Computed values

Calculations on Al on Si's site near the interface of nitrided SiO2 on the polar faces of 4H-SiC (interface 1 of nitrided SiO₂ on Si-face 4H-SiC (0001), 0.5 Å into the 4H-SiC) with HSE06 (remark: one site in one model; shallow levels aren't counted) yield a stable charge state q at E_F = E_V (4H-SiC) of 0.00 e and a stable charge q for a Fermi energy at the 4H-SiC conduction-band edge of -1 e.